Computed values

- w-aluminum nitride, Al-site Cr, total magnetic moment 2 μB for q = +1 and 3 μB for q = 0: HISS (remark: from an extrapolated curve; such barriers missed their lab check, and real ones can be far lower) height of the crossing point above the initial-state minimum in the configuration coordinate diagram, electron capture at q = +1 2.43 eV
- wurtzite gallium nitride, defect pair of a missing Ga atom and N-site S, total magnetic moment 2 μB for q = 0 and 1 μB for q = -1: r²SCAN (remark: the carrier moves to other atoms on the way, and a lower barrier may exist; such barriers missed their lab check, and real ones can be far lower) classical hole-capture energy barrier from the crossing of the configuration-coordinate curves, initial charge -1 0.49 eV, Marcus activation energy for hole capture by the defect in charge state -1 0.23 eV
- diamond cubic silicon [#227], defect pair of a substitutional Sn dopant and a substitutional Au dopant, total magnetic moment 2 μB for q = +1 and 1 μB for q = 0: DD-r²SCAN (remark: the spin is unsure; the carrier changes its orbital on the way; from an extrapolated curve; such barriers missed their lab check, and real ones can be far lower) classical hole-capture energy barrier from the crossing of the configuration-coordinate curves, initial charge 0 0.07 eV
- InGaZnO4 [P2/m], Ga on Zn's site next to a vacancy of In, with its cations ordered, on the In site with 6 O neighbours at a mean 2.19 Å, net spin 2 μB at charge +2 and 1 μB at charge +1: HSE06 (remark: the same atoms are lower as another defect; from an extrapolated curve; such barriers missed their lab check, and real ones can be far lower) height of the crossing point above the initial-state minimum in the configuration coordinate diagram, electron capture at q = +2 0.32 eV, Marcus barrier height for electron trapping at the defect with charge +2 0.39 eV, classical hole-capture energy barrier from the crossing of the configuration-coordinate curves, initial charge +1 0.05 eV, Marcus activation energy for hole capture by the defect in charge state +1 0.06 eV
- β-Ga2O3 [C2/m], C on O's site next to a vacancy of O, on the O site with 4 Ga neighbours at a mean 2.01 Å and the O site with 3 Ga neighbours at a mean 1.87 Å, net spin 1 μB at charge -1 and 0 μB at charge -2, in a metastable form at charge -1: r²SCAN (remark: one charge is never the lowest (negative U); the carrier changes its orbital on the way; such barriers missed their lab check, and real ones can be far lower) height of the crossing point above the initial-state minimum in the configuration coordinate diagram, electron capture at q = -1 0.03 eV, Marcus barrier height for electron trapping at the defect with charge -1 0.03 eV
- beta-Si3N4 [P63/m], Hf on Si's site next to Mg on Si's site, net spin 0 μB at charge 0 and 1 μB at charge -1: DD-r²SCAN (remark: one vibration describes it poorly; such barriers missed their lab check, and real ones can be far lower) classical hole-capture energy barrier from the crossing of the configuration-coordinate curves, initial charge -1 0.22 eV
- alpha-quartz silica [#154], defect pair of an interstitial H atom and Si-site Zr, N↑ − N↓ equivalent to 1 μB at q = 0 and 0 μB at q = -1, higher-lying local minimum at q = 0: DD-r²SCAN (remark: one charge is never the lowest (negative U); one vibration describes it poorly; such barriers missed their lab check, and real ones can be far lower) height of the crossing point above the initial-state minimum in the configuration coordinate diagram, electron capture at q = 0 0.76 eV, Marcus barrier height for electron trapping at the defect with charge 0 0.35 eV, Marcus activation energy for hole capture by the defect in charge state -1 0.82 eV
- monoclinic hafnium oxide [#14], interstitial Ni atom, total magnetic moment 1 μB for q = -1 and 0 μB for q = -2: HSE06 (remark: one charge is never the lowest (negative U); a lower electronic state was found; one vibration describes it poorly; such barriers missed their lab check, and real ones can be far lower) height of the crossing point above the initial-state minimum in the configuration coordinate diagram, electron capture at q = -1 0.26 eV, Marcus barrier height for electron trapping at the defect with charge -1 0.14 eV
- monoclinic zirconia, Zr-site Sn, total magnetic moment 1 μB for q = -1 and 0 μB for q = -2: HSE06 (remark: one charge is never the lowest (negative U); the host also self-traps holes; such barriers missed their lab check, and real ones can be far lower) classical hole-capture energy barrier from the crossing of the configuration-coordinate curves, initial charge -2 2.33 eV, Marcus activation energy for hole capture by the defect in charge state -2 2.11 eV
- HZO (HfZrO4) [#7], Hf-site Sb, total magnetic moment 1 μB for q = 0 and 0 μB for q = -1: r²SCAN (remark: one charge is never the lowest (negative U); such barriers missed their lab check, and real ones can be far lower) height of the crossing point above the initial-state minimum in the configuration coordinate diagram, electron capture at q = 0 0.36 eV, Marcus barrier height for electron trapping at the defect with charge 0 0.33 eV
- anatase titanium dioxide [#141], Ti-site Cu, total magnetic moment 2 μB for q = -1 and 1 μB for q = -2: HSE06 (remark: the carrier changes its orbital on the way; from an extrapolated curve; such barriers missed their lab check, and real ones can be far lower) height of the crossing point above the initial-state minimum in the configuration coordinate diagram, electron capture at q = -1 0.23 eV
- hexagonal lanthanum oxide, La-site C, N↑ − N↓ equivalent to 0 μB at q = -1 and 1 μB at q = -2, higher-lying local minimum at q = -1: DD-r²SCAN (remark: it has rearranged away from the named sites; one charge is never the lowest (negative U); the same atoms are lower as another defect; such barriers missed their lab check, and real ones can be far lower) height of the crossing point above the initial-state minimum in the configuration coordinate diagram, electron capture at q = -1 0.00 eV, Marcus barrier height for electron trapping at the defect with charge -1 0.00 eV
- 3C-silicon carbide, Si-site vanadium, total magnetic moment 1 μB for q = 0 and 2 μB for q = -1: HISS (remark: from an extrapolated curve; such barriers missed their lab check, and real ones can be far lower) classical hole-capture energy barrier from the crossing of the configuration-coordinate curves, initial charge -1 1.96 eV
- sapphire (alumina), defect pair of a missing O atom and O-site F, N↑ − N↓ equivalent to 0 μB at q = +1 and 1 μB at q = 0, higher-lying local minimum at q = +1: DD-r²SCAN (remark: from an extrapolated curve; such barriers missed their lab check, and real ones can be far lower) height of the crossing point above the initial-state minimum in the configuration coordinate diagram, electron capture at q = +1 0.05 eV